Simulation summary

crystal; symmetry; case; method; remark; result
trigonal platinum ditelluride (PtTe2); P-3m1, trigonal; neutral Pt vacancy defect, simulation box of 27 atoms; PBE; -; DOS near EF (about ±0.4 eV) 0.436 states/eV per atom
trigonal WTiMoS6; P3m1, trigonal; neutral W vacancy defect, simulation box of 36 atoms; GFN1-xTB (tight binding); -; DOS near EF (about ±0.4 eV) 0.330 states/eV per atom
Pt6NiIrSi8; Cm; -; PBEsol; -; "DOS near EF (about ±0.4 eV) 0.242 states/eV per atom; mixing energy relative to Pt3NiSi4 and Pt3IrSi4 in the Cm structure 0.150 meV per atom"
rhombohedral silver aluminum telluride (AgAlTe2); R-3m, rhombohedral; neutral Te vacancy defect, simulation box of 52 atoms; LDA; doubtful; DOS near EF (about ±0.4 eV) 0.264 states/eV per atom
MnP-type platinum monogermanide; -; -; r2SCAN+rVV10; -; DOS near EF (about ±0.4 eV) 0.245 states/eV per atom
C15 HfZn2; -; substitutional Nb on the Hf site, 1 of 8 replaced; r2SCAN+SOC; -; DOS near EF (about ±0.4 eV) 0.866 states/eV per atom
orthorhombic YTaMo2W2; Imm2, orthorhombic; -; PW91; -; DOS near EF (about ±0.4 eV) 0.545 states/eV per atom
orthorhombic ZnZr2NiIn; Cmmm, orthorhombic; -; PBE; -; DOS near EF (about ±0.4 eV) 0.655 states/eV per atom
Ga4Sb3P; P-43m; -; PBEsol; doubtful; DOS near EF (about ±0.4 eV) 0.045 states/eV per atom
trigonal VSi3C4; P3m1, trigonal; neutral C vacancy defect (site 2 of 4), simulation box of 32 atoms; r2SCAN; -; "DOS near EF (about ±0.4 eV) 0.171 states/eV per atom; spin polarization P close to the Fermi level 45.24 %; net spin magnetization integrated over the cell 4.447 μ_B; largest local spin magnetic moment μ_spin 1.581 μ_B"
AgAu; P4/mmm; -; WC; -; "DOS near EF (about ±0.4 eV) 0.258 states/eV per atom; G_Hill 38.97 GPa; isotropic Young's modulus in the Voigt–Reuss–Hill (VRH) scheme 108.0 GPa; alloy formation energy referenced to the Fm-3m phases of gold and silver -57.43 meV per atom"
Co2Al5; P63/mmc; Zn substituting for Al (next to 10 Al and 3 Co), 1 in 20; r2SCAN; doubtful: the average over energy may be far from the value at the Fermi level itself, and can even change the other way; DOS near EF (about ±0.4 eV) 0.340 states/eV per atom
cubic Na3AgIn2; Fd-3m, cubic; substitutional Zn on the Ag site, 1 of 4 replaced; optB88-vdW; -; DOS near EF (about ±0.4 eV) 0.340 states/eV per atom
TiVC2; P4/mmm; -; PBEsol; -; DOS near EF (about ±0.4 eV) 0.403 states/eV per atom
TlIn; R-3m; Mg substituting for In, 1 in 16; PBE; -; DOS near EF (about ±0.4 eV) 0.574 states/eV per atom
rutile-type iridium oxide; -; -; RPBE; -; DOS near EF (about ±0.4 eV) 0.474 states/eV per atom
rock-salt vanadium carbide; -; -; r2SCAN; -; DOS near EF (about ±0.4 eV) 0.544 states/eV per atom
rhombohedral ordered Ge1.5Si1.5C; R3m, rhombohedral; -; PBEsol; -; DOS near EF (about ±0.4 eV) 0.185 states/eV per atom
trigonal ordered CrW0.5Mo0.5N2; P3m1, trigonal; substitutional Ti on the Mo site, 1 of 4 replaced; TPSS; -; DOS near EF (about ±0.4 eV) 0.570 states/eV per atom
orthorhombic ordered Ti2TaMo0.5W0.5Si4; Amm2, orthorhombic; -; r2SCAN; -; "DOS near EF (about ±0.4 eV) 0.430 states/eV per atom; mixing energy relative to Ti2TaMoSi4 and Ti2TaWSi4 in the Pmm2 structure -0.314 meV per atom"
hexagonal CaHgGeSb2; P-6m2, hexagonal; substitutional Sc on the Ca site, x_Sc = 25%; LDA; -; DOS near EF (about ±0.4 eV) 0.413 states/eV per atom
orthorhombic GaAl2As3; Immm, orthorhombic; substitutional Si on the Al site, x_Si = 10%; LDA; -; DOS near EF (about ±0.4 eV) 0.422 states/eV per atom
trigonal HfTi2N3; P-3m1, trigonal; substitutional B on the N site (next to 3 Hf and 3 Ti), 1 of 12 replaced; PBE; -; DOS near EF (about ±0.4 eV) 0.369 states/eV per atom
tetragonal AlCu; P4/mmm, tetragonal; ε_biaxial = +1.5%, strain plane (001); PBEsol; -; DOS near EF (about ±0.4 eV) 0.304 states/eV per atom